{"compound": "hcp Ru (10-11)[1-210] symmetric tilt grain boundary containing Cl", "system": "lowest-energy interstitial site, one solute atom per 0.66 nm²", "method": "r²SCAN", "remark": "this method missed its lab check", "E_seg relative to a substitutional site in bulk Ru (negative if bound) [eV]": 0.98}
{"compound": "amorphous mixed oxide of indium, gallium and zinc in the atomic proportions 1:3:2", "system": "O atom (bonded to 3 Ga at 1.84 to 2.08 Å), pristine structure from quench run 7", "method": "LAK on r2SCAN geometries", "remark": "such values missed their lab check; a learned potential made the glass", "¹⁷O NMR quadrupolar coupling parameter C_Q [MHz]": 4.73}
{"compound": "amorphous SiOCN with 11% H (modelled as Si40O40N18C10H14)", "system": "one triplet O2 molecule, at one cell's lowest site, centred 3.26 Å from the nearest atom of the undisturbed glass, closest contact O to H 2.99 Å", "method": "r2SCAN+rVV10", "remark": "not checked against measurements; the glass is a bond-switching model; the search can miss sites where the gas takes an electron or reacts", "solution energy (relative to the free gas, negative if bound) [eV]": -0.33, "zero-point vibrational energy (ZPVE) correction to the solution energy [eV]": 0.02}
{"compound": "free pair of neutral phosphorus and lutetium atoms", "system": "lowest-lying state found, classical elastic scattering, repulsive part of the interaction, vs. relative kinetic energy", "method": "scalar-relativistic CCSD(T)", "remark": "not checked against measurements; less sure, as one determinant describes the pair poorly", "momentum-transport cross section for collisions at 100 eV [Å²]": 3.96, "momentum-transport cross section for collisions at 300 eV [Å²]": 2.44, "momentum-transport cross section for collisions at 1000 eV [Å²]": 1.26}
{"compound": "the reaction HBr* + O* → OH* + Br* on Si-terminated Mo5Si3(110)", "method": "optB88-vdW//rev-vdW-DF2", "remark": "not checked against measurements", "reaction energy at infinite separation of the adsorbed species [eV]": -1.29}
{"compound": "Zn+Ta co-substituted AlN in the zinc blende structure (cation site fractions: Zn 16.7%, Ta 8.33%)", "system": "relaxed lattice parameters and positions (zero stress), one Al36Zn8Ta4N48 SQS, no configurational averaging", "method": "GGA-PBEsol", "remark": "the same calculation in HSE06 missed its lab check", "computed energy band gap (counting any defect levels) [eV]": 0.59}
{"compound": "SiClCH3(a) → CH3(a) + SiCl(a) on the iridium (111) surface", "method": "RPBE//rev-vdW-DF2", "remark": "not checked against measurements", "reaction energy at infinite separation of the adsorbed species [eV]": -0.04}
{"compound": "amorphous In-Ga-Zn oxide (In:Ga:Zn = 5:1:3)", "system": "In atom (bonded to 5 O; to 6 O without the defect; 2.41 Å from the defect) at an O vacancy (charge +2; the missing O was bonded to 3 In; nearest metals In at 2.1 Å, In at 2.4 Å, In at 2.5 Å, Ga at 3.1 Å and Zn at 3.5 Å)", "method": "r²SCAN", "remark": "such values missed their lab check, which had only other elements; a learned potential made the glass", "C_Q(¹¹⁵In) [MHz]": 225, "quadrupolar asymmetry": 0.39}
{"compound": "amorphous InGaZnO4 with a low mass density of 4.75 g cm⁻³", "system": "O atom (bonded to 2 Ga and 1 Zn; 2.81 Å from the defect) at interstitial H (charge -1; as a hydroxyl; nearest metals Zn at 2.5 Å, In at 2.9 Å, Ga at 3.3 Å, Ga at 3.4 Å and Zn at 3.6 Å)", "method": "LAK on r2SCAN geometries", "remark": "such values missed their lab check; a learned potential made the glass; it may ionize in a larger cell; metals trap two of the electrons, and in HSE06 such forms are almost never as stable as charge +1", "¹⁷O NMR quadrupolar coupling parameter C_Q [MHz]": 5.15}
{"compound": "a free-standing (011) film of 8 cation layers cut from polar orthorhombic (Pca21) HfO2", "system": "polar axis c, with 3 × (O replaced by 2 F) on each face per 37 Å² cell", "method": "LDA on r2SCAN+rVV10 geometries", "remark": "not checked against measurements; includes the effect of the field from its faces' net charge", "area-normalized excess energy ΔE/2A (average of both faces, relative to the crystal and free HF and H2O at 0 K) [J m-2]": -0.718, "ΔE vs. bulk m-phase (P21/c) and free HF and H2O at 0 K [meV per cation]": -159.6}
{"compound": "amorphous In-Zn-O with In:Zn = 1:3", "system": "O atom (bonded to 1 In and 3 Zn; 3.14 Å from the defect) at interstitial H (charge +1; as a hydroxyl; nearest metals Zn at 2.1 Å, Zn at 2.4 Å, In at 2.6 Å, In at 2.7 Å and Zn at 2.7 Å)", "method": "HSE06 on r2SCAN geometries", "remark": "such values missed their lab check; a learned potential made the glass; includes a lasting rearrangement of the glass", "¹⁷O NMR quadrupolar coupling parameter C_Q [MHz]": -1.09}
{"compound": "O vacancy near the interface of SiO2 on relaxed Si0.25Ge0.75(001)", "system": "0.1 Å into the Si0.25Ge0.75 from interface 1, total charge 0, reaction: Si-Si + H2 → Si-H + H-Si", "method": "r2SCAN + transition-state theory with a kT/h prefactor", "remark": "one path at one site in one model; not checked against measurements", "log10 k_−1 (k_−1 in s⁻¹, reverse step, ZPE-corrected) at 125 °C": -6.8, "log10 k_−1 (k_−1 in s⁻¹, reverse step, ZPE-corrected) at 400 °C": 1.5}
{"compound": "AlN", "system": "V_{Al}–O_{N} complex, charge +1, spin 3/2, about Cs symmetry, nucleus: N with 4 Al at 1.89 Å, 2.87 Å from the atom with the most spin, mean of 2 alike", "method": "HSE", "remark": "a state with opposed spins is lower; the ground state is unsure", "¹⁴N principal hyperfine coupling constant (smallest in magnitude) [MHz]": 0.45, "intermediate-magnitude principal value of the ¹⁴N hyperfine tensor [MHz]": 0.48, "largest-magnitude principal component of the nitrogen-14 hyperfine interaction [MHz]": 3.05, "core spin-polarisation contribution to the ¹⁴N Fermi contact term [MHz]": -0.79}
{"compound": "an adlayer of atomic C on Si-terminated TiSi(210) (axes b < c < a)", "system": "0.97 nm² cell", "method": "RPBE//rev-vdW-DF2", "remark": "not checked against measurements", "mean energy of formation per adsorbate from CH4(g) and H2(g) at 1.0 per nm² [eV]": 2.46}
{"compound": "a-SiO2 with an OH site density of 4.1 sites/nm²", "system": "hexanethiol adsorbed, 1.45 nm² of surface per supercell", "method": "r2SCAN+rVV10", "remark": "one patch of a glass that a learned potential made; the slab has a lower form", "shortest distance from the molecule's S to the surface's H [angstrom]": 2.21, "Bader charge of the adsorbate [e]": 0.10}
{"compound": "NiAl", "space_group": "Pm-3m", "system": "stretched equally in all directions within (110), thickness unconstrained", "method": "GGA-PBEsol", "in-plane Cauchy stress (σ1 + σ2)/2 under 12% biaxial strain [GPa]": 19.3, "in-plane Cauchy stress (σ1 + σ2)/2 under 13% biaxial strain [GPa]": 19.0, "in-plane Cauchy stress (σ1 + σ2)/2 under 14% biaxial strain [GPa]": 18.2}
{"compound": "slab model of the monoclinic HfO2 (-111) surface (P21/c, free-standing, 6 cation layers)", "system": "bare, doped with 1 Ta for Hf and 1 N for O per 44 Å² cell, dopants in the second cation layer", "method": "r2SCAN+rVV10", "remark": "not checked against measurements", "shortest interatomic distance between Ta and N [angstrom]": 2.03, "average change in host bond vectors far from the dopant sites [angstrom]": 0.01}
{"compound": "wurtzite AlN co-doped with Ca (12.5% of cation sites) and Zr (12.5% of cation sites)", "system": "σ = 0, monodomain, single SQS configuration, Al36Ca6Zr6N48", "method": "GGA-PBEsol", "remark": "the same calculation in r2SCAN+rVV10 missed its lab check", "piezoelectric charge coefficient (d33) [pm/V]": 16.4, "piezoelectric charge coefficient (d31) [pm/V]": -6.3, "piezoelectric charge coefficient (d15) [pm/V]": -3.6, "d33,f of a substrate-clamped film along the c axis [pm/V]": 9.76}
{"compound": "wurtzite-type AlN with yttrium substituted on 16.7% of the cation sites", "system": "(0001) film, equibiaxial strain -3%, one SQS realization (Al40Y8N48), single polarization domain", "method": "r2SCAN+rVV10", "remark": "this method missed its lab check", "d33,f (clamped film, out-of-plane) [pm/V]": 3.28}
{"compound": "the reaction CH2C(CH)N* + O* → CHC(CH)N* + OH* on Mo(111)", "method": "optB88-vdW//rev-vdW-DF2", "remark": "not checked against measurements", "reaction energy at infinite separation of the adsorbed species [eV]": 0.43}
{"compound": "interstitial H near the pseudomorphic Al0.25Ga0.75N/GaN(0001) interface", "system": "2.5 Å into the Al0.25Ga0.75N from interface 1, the Ga face, (0001), of GaN against Al0.25Ga0.75N, bonded to 1 N at charge +1, bonded to 3 Ga at charge -1", "method": "r²SCAN", "remark": "one site in one model; one charge is only metastable; the same calculation in HSE06 missed its lab check", "+1/0 trap level above the GaN valence band edge [eV]": 2.85}
{"compound": "hexafluorobutadiene adsorbed on hydroxylated bixbyite Y2O3(111), with 3.1 bridging OH per nm²", "system": "coverage 0.52 per nm², intact", "method": "r2SCAN+rVV10", "remark": "at best metastable, as a reacted form is lower in r2SCAN+rVV10", "adsorbate net charge from Bader analysis [e]": -0.34, "adsorbate-induced shift of the vacuum level [eV]": 0.66}
{"compound": "bare α-Al2O3(0001)", "system": "ordered monolayer of the thiol C12H26S (R-SH → RS* + H*, R = dodecyl, H* on a surface anion), 5.11 molecules per nm², 1 per cell", "method": "r2SCAN+rVV10 on rev-vdW-DF2 geometries", "remark": "not checked against measurements", "monolayer formation energy per molecule from the uncoated substrate and the vapor (negative values favorable) [eV]": -2.41}
{"compound": "PtCl2(CO)2_ads + SiH3_ads → PtCl(CO)2_ads + SiH3Cl_ads over PtSi(011) with Si termination (cell axes b < a < c)", "method": "harmonic transition-state theory on rev-vdW-DF2", "remark": "this method missed its lab check on barriers; a bond is so stretched that an adsorbate may be little more than its pieces; the barrier may be far too high, as the path may not begin at the reactant's lowest pose; further bonds break past the saddle", "common logarithm of the rate constant of the back reaction in s⁻¹ per site, at 300 °C and unit coverages": 8.7}
{"compound": "β-Si3N4(0001) with 6.0 OH/nm² and 6.0 NH/nm²", "system": "reaction Ru(dmbd)(CO)3 → Ru(dmbd)(CO)2* + CO (Ru(dmbd)(CO)3 = tricarbonyl(2,3-dimethylbutadiene)ruthenium), at a gas pressure of 10 Pa, in a 1.50 nm² simulation cell", "method": "transition-state theory on rev-vdW-DF2//r2SCAN+rVV10", "remark": "this method missed its lab check on sticking probabilities; the slab has a lower form; with estimated vibrations", "Arrhenius activation energy at 250 °C, relative to the adsorbed state [eV]": 1.54, "log10 of the rate constant from the adsorbed state in s⁻¹ at 250 °C": -1.4, "log10 of the reverse rate constant in s⁻¹ at 250 °C": 11.1, "log10 of the reactive uptake coefficient at 250 °C": -15.6}
{"compound": "MoSi2", "space_group": "I4/mmm", "system": "unsupported nanowire of diameter 0.77 nm with its axis along [001], made, wire stoichiometry Mo9Si18, 27 atoms in the 1D unit cell", "method": "RPBE on rescaled r2SCAN geometries", "remark": "not checked against measurements", "formation energy per atom relative to the parent bulk crystal at 0 K [eV per atom]": 0.885, "(E − E_bulk)/A at 0 K (A the nominal surface area) [J m-2]": 2.00}
{"compound": "free pair of neutral tellurium and thallium atoms", "system": "lowest-lying state found, classical elastic scattering, repulsive part of the interaction, vs. relative kinetic energy", "method": "scalar-relativistic CCSD(T)", "remark": "not checked against measurements", "momentum-transport cross section for collisions at 100 eV [Å²]": 5.97, "momentum-transport cross section for collisions at 300 eV [Å²]": 3.97}
{"compound": "HfCl4 adsorbed on fluorinated rutile SnO2(110), with 4.7 terminal F and 4.7 bridging F per nm²", "system": "coverage 0.78 per nm², intact", "method": "RPBE-D3//r2SCAN+rVV10", "remark": "not checked against measurements; partly dissociated, with a bond stretched by over 18%; depends on the slab's thickness; a bond of the surface opens", "adsorption energy, defined as E(adsorbate/surface) − E(surface) − E(free adsorbate) [eV]": -0.76}
{"compound": "O vacancy in amorphous In–Ga–Zn–O with a cation ratio In:Ga:Zn of 1:1:2", "system": "162-atom model no. 7, EF = E_CBM, chemical potential from ½O2", "method": "DD-PBE0", "remark": "a learned potential made the glass; not checked against measurements", "E_form (q = +2, most stable site) [eV]": 3.29, "E_form (q = 0, most stable site) [eV]": 2.68}
{"compound": "6L MoSe2 (AbA/BcB/AbA/BcB/AbA/BcB)", "system": "stacking notation starts at the bottom, capitals mark anions", "method": "LDA", "remark": "not checked against measurements", "unit-cell parameter frozen at the single-layer value [angstrom]": 3.244, "electrostatic potential difference (vacuum above minus vacuum below) [mV]": -71.1, "OOP 2D polarization (positive when pointing up) [pC/m]": -0.630}
{"compound": "monolayer h-BN", "system": "etch step ClF3(g) → ClF2 (near the surface, with no covalent bond to it) + F (on 1 B), where the ClF2 is held as an anion (ClF3 breaking its Cl-F bond), 1.35 nm² cell", "method": "HSE06-D3(BJ)//r2SCAN+rVV10", "remark": "not checked against measurements; its electronic state is in doubt", "ΔE (separated reactants → product) [eV]": 0.67}
{"compound": "surface dissociation step AlH3Cl* + * → AlH3* + Cl* on Al/Rh-terminated RhAl(110)", "method": "r2SCAN+rVV10//rev-vdW-DF2", "remark": "the same calculation in rev-vdW-DF2 missed its lab check", "activation energy from the adsorbed reactant [eV]": 0.53}